Simulation summary

With GGA-PBEsol, we obtain for Cs2Tl2BrCl5 (space group I4mm) a formation energy per atom of -1.3 eV atom⁻¹.
Calculations on GeNbO8ScSi (space group I-4m2) with GGA-PBEsol yield a formation energy per atom of -2.7 eV atom⁻¹.
Calculations on CGe3Si4 (space group Amm2) with GGA-PBEsol yield a formation energy per atom of 0.2 eV atom⁻¹.
Calculations on Hf2N3Nb (space group P-3m1) with GGA-PBE yield a formation energy per atom of -1.5 eV atom⁻¹.
Calculations on Cu2HgSiSe4 (space group I-4) with GGA-PBE yield a formation energy per atom of -0.3 eV atom⁻¹.
Calculations on GeMoO4 (space group I-4m2) with r2SCAN meta-GGA (remark: doubtful: it includes the strain energy of another functional's geometry) yield a formation energy per atom of -1.7 eV atom⁻¹.
With SevenNet-l3i5 (machine-learned potential), we obtain for a sheet of Bi2GeSeTe3 a formation energy per atom of -0.2 eV atom⁻¹.
With MACE-MPA-0 (machine-learned potential), we obtain for LaMnSi (space group P4/nmm) a formation energy per atom of -0.5 eV atom⁻¹.